DFT results

Compound	Space group	Method	Remark	Bulk modulus B0 [GPa]
trigonal BaCdO2	P3121	PBEsol0	-	83
orthorhombic CrMo2Pd6Zn3	Cmmm	SevenNet-l3i5 (machine-learned potential)	not the ground state; doubtful: it relaxed to a cell whose proportions differ from the given one's by over 8%	156
monoclinic Cd2HgTe4Zn	Pm	Stillinger-Weber (force field)	-	45
rhombohedral O3ReZn	R-3	GGA-PBEsol	-	210
orthorhombic Au3Pd2	Immm	SevenNet-0 (machine-learned potential)	-	144
Ti2Pt2PbSi	R3m	GGA-PBEsol	-	151
tetragonal PSiTa	P4/nmm	rev-vdW-DF2	-	177
YInCu	I4mm	PET-OMAD-S (machine-learned potential)	-	69
tetragonal LiZr5	P4/mmm	GGA-PBEsol	-	59
orthorhombic AlAs5Ga2In2	Imm2	PET-OMAD-S (machine-learned potential)	-	59
rhombohedral CsH2KPd	R3m	PET-OMat-S (machine-learned potential)	-	11
CaAu4Sb	F-43m	PET-OMat-S (machine-learned potential)	-	91